Simulation summary

Rh4Zn3As (I4/mmm), at the lattice parameters of Rh4Zn3Sb
functional: HSE
mean density of states in a window of roughly ±0.2 eV centred on E_F: 0.174 states/eV per atom